With GAM, we obtain for NaHf2ZrO6 [Cm] a calculated energy band gap of 0.00 eV.
With WC, we obtain for the (100) surface of CaCuAl [Pnma] (14.0 Å film) a calculated energy band gap of 0.00 eV.
Calculations on a (100) film of SrPd2Sb2 (thickness of about 14 Å, with substitution of the outermost Pd by Cu) with hybrid DFT (HSE06) yield a calculated energy band gap of 0.00 eV.
Calculations on a (1 0 1) slab of Cu2O [P43212] (film thickness 10.5 Å) with BEEF-vdW (remark: doubtful: the cells may differ in a second way, such as a distortion that only some of them made, so their differences needn't come from the stated change) yield a calculated energy band gap of 0.28 eV. Measurements on bulk Cu2O (Pn-3m) find a band gap of 2.17 eV (0 K, direct).
Calculations on a (11-20) slab of Mg6Pd2Zn [P-3m1] (film thickness 4.6 Å) with hybrid DFT (HSE06) yield a calculated energy band gap of 0.00 eV.
With DFT (PBEsol), we obtain for Rb3Li2I5 [Immm] a calculated energy band gap of 3.54 eV.
Calculations on the (10-10) surface of La6IrSn2 [P-62m] (14.7 Å film) with hybrid DFT (HSE06) yield a calculated energy band gap of 0.00 eV.
Calculations on AlB2PAs2 [Imm2] with hybrid DFT (HSE06) yield a calculated energy band gap of 1.37 eV.
Calculations on a (0 1 0) slab of MgBe2Te3 [Cc] (film thickness 6.3 Å) with HISS yield a calculated energy band gap of 2.74 eV.
With HISS, we obtain for a (1 0 0) slab of ordered ZnSe0.2Te0.8 [I-4m2] (film thickness 8.5 Å) a calculated energy band gap of 2.83 eV.
With HSE06+D3(BJ), we obtain for a sheet of UNI [P4/nmm] (1-layer slab) (remark: doubtful) a calculated energy band gap of 1.09 eV.
Calculations on a (1 0 1) slab of Fe8Si [I4/mmm] (film thickness 9.3 Å) with HISS yield a calculated energy band gap of 0.00 eV.
Calculations on the (100) surface of Zr2WGe2 [P4/mbm] (13.6 Å film) with hybrid DFT (HSE06) yield a calculated energy band gap of 0.00 eV.
Calculations on a (0 0 1) slab of Sc4BBi2 [I4/mmm] (film thickness 7.5 Å) with HISS+SOC yield a calculated energy band gap of 0.00 eV.
Calculations on a (11-20) slab of GeSi6C [R3m] (film thickness 9.2 Å) with MS-PBEl yield a calculated energy band gap of 0.00 eV.
Calculations on a (10-10) slab of Ba2MgF6 [P-3m1] (film thickness 5.0 Å) with HSE12+SOC yield a calculated energy band gap of 6.78 eV.
With HSE12s, we obtain for a (0 1 0) slab of Fe3B [Pnma] (film thickness 13.0 Å) a calculated energy band gap of 0.00 eV.
With HSEsol, we obtain for the (100) surface of Ba2CdSb2 [Cmc21] (4.9 Å film) a calculated energy band gap of 1.63 eV.
Calculations on USi [Pnma] with HISS yield a calculated energy band gap of 0.00 eV.
Calculations on a (001) film of Ti5WRu6 (parent-cubic {110} orientation, thickness of about 13 Å, with replacement of the outermost ruthenium by aluminum) with DFT (PBEsol) yield a calculated energy band gap of 0.00 eV.
Calculations on Zn2Ga2N2SO [Pm] with hybrid DFT (HSE06) yield a calculated energy band gap of 1.45 eV.
Calculations on a (1 0 1) slab of Fe5Al4Si [P4/mmm] (film thickness 5.5 Å) with LDA+SOC yield a calculated energy band gap of 0.00 eV.
Calculations on a (010) film of ordered AlP0.6As0.4 (approximately 8 Å thick, {110} in cubic notation) with HISS yield a calculated energy band gap of 2.24 eV.
Calculations on the (010) surface of In4GaTe3Se2 [R3m] (4.2 Å film) with DFT (PBEsol) yield a calculated energy band gap of 0.00 eV.